First-principles data

benitoite-type KMgP3O9
functional: r2SCAN + spin-orbit coupling
VB spin splitting: 0.00 meV
spin splitting of the conduction band: 0.00 meV

NaAsTe2 (space group C2, No. 5)
functional: r2SCAN + spin-orbit coupling
VB spin splitting: 140 meV
spin splitting of the conduction band: 22 meV

Sr2SeCl2 (space group R-3m, No. 166)
functional: r2SCAN + spin-orbit coupling
VB spin splitting: 0.00 meV
valence-band spin-splitting coefficient α: 0.00 eV Å
spin splitting of the conduction band: 0.00 meV
conduction-band spin-splitting coefficient α: 0.00 eV Å

Sn2OF2 (space group P42/nmc, No. 137)
functional: r2SCAN + spin-orbit coupling
VB spin splitting: 0.00 meV
valence-band spin-splitting coefficient α: 0.00 eV Å
spin splitting of the conduction band: 0.00 meV
conduction-band spin-splitting coefficient α: 0.00 eV Å

GaRhSe3 (space group Pnma, No. 62)
functional: r2SCAN + spin-orbit coupling
VB spin splitting: 0.00 meV
valence-band spin-splitting coefficient α: 0.00 eV Å
spin splitting of the conduction band: 0.00 meV
conduction-band spin-splitting coefficient α: 0.00 eV Å

CsLiPtCl6 (space group P312, No. 149)
functional: r2SCAN + spin-orbit coupling
VB spin splitting: 130 meV
spin splitting of the conduction band: 24 meV

Cs2GeO2S (space group C2/m, No. 12)
functional: r2SCAN + spin-orbit coupling
VB spin splitting: 0.00 meV
valence-band spin-splitting coefficient α: 0.00 eV Å
spin splitting of the conduction band: 0.00 meV
conduction-band spin-splitting coefficient α: 0.00 eV Å

PaBr5 (space group P21/c)
functional: r2SCAN + spin-orbit coupling
VB spin splitting: 0.00 meV
valence-band spin-splitting coefficient α: 0.00 eV Å
spin splitting of the conduction band: 0.00 meV
conduction-band spin-splitting coefficient α: 0.00 eV Å

CsIn3Cl8 (space group P-3m1)
functional: r2SCAN + spin-orbit coupling
VB spin splitting: 0.00 meV
valence-band spin-splitting coefficient α: 0.00 eV Å
spin splitting of the conduction band: 0.00 meV
conduction-band spin-splitting coefficient α: 0.00 eV Å

Ba2AuN (space group R-3m, No. 166)
functional: r2SCAN + spin-orbit coupling
VB spin splitting: 0.00 meV
valence-band spin-splitting coefficient α: 0.00 eV Å
spin splitting of the conduction band: 0.00 meV
conduction-band spin-splitting coefficient α: 0.00 eV Å

NaIO2F2 (space group Cmcm, No. 63)
functional: r2SCAN + spin-orbit coupling
VB spin splitting: 0.00 meV
valence-band spin-splitting coefficient α: 0.00 eV Å
spin splitting of the conduction band: 0.00 meV
conduction-band spin-splitting coefficient α: 0.00 eV Å

FeTa2S6 (space group Cm, No. 8)
functional: r2SCAN + spin-orbit coupling
VB spin splitting: 2 meV
spin splitting of the conduction band: 4 meV

sodium octafluoroprotactinate(V) (space group I4/mmm, No. 139)
functional: r2SCAN + spin-orbit coupling
VB spin splitting: 0.00 meV
valence-band spin-splitting coefficient α: 0.00 eV Å
spin splitting of the conduction band: 0.00 meV
conduction-band spin-splitting coefficient α: 0.00 eV Å

Rb2LiGaAs2 (space group Ibam, No. 72)
functional: r2SCAN + spin-orbit coupling
VB spin splitting: 0.00 meV
valence-band spin-splitting coefficient α: 0.00 eV Å
spin splitting of the conduction band: 0.00 meV
conduction-band spin-splitting coefficient α: 0.00 eV Å

Ba7Pd(BO3)6 (space group R-3, No. 148)
functional: r2SCAN + spin-orbit coupling
VB spin splitting: 0.00 meV
valence-band spin-splitting coefficient α: 0.00 eV Å
spin splitting of the conduction band: 0.00 meV
conduction-band spin-splitting coefficient α: 0.00 eV Å

CsRb2Pb2F7 (space group C2/m, No. 12)
functional: r2SCAN + spin-orbit coupling
VB spin splitting: 0.00 meV
valence-band spin-splitting coefficient α: 0.00 eV Å
spin splitting of the conduction band: 0.00 meV
conduction-band spin-splitting coefficient α: 0.00 eV Å